First-principles data

r²SCAN predicts that Nb4WBe2Si [I4/mcm] has a bulk modulus of 201 GPa.